{"compound": "Si(100)-(2×1), with one H on each dimer atom, after adding 5.1 HF per nm²", "system": "one impact of a neutral 25 eV Ar atom, normal impact, aimed 0.1 Å from the top Si atom, perpendicular distances of the path 1.17 Å to H 1.0 Å above the top and 1.29 Å to H 0.5 Å above the top, slab temperature 0 K, at the largest force on the projectile", "method": "PBEsol on r²SCAN geometries", "remark": "not checked against measurements; one trajectory, not a mean", "potential energy V (zero for the slab at rest with the projectile far away) [eV]": 11.29}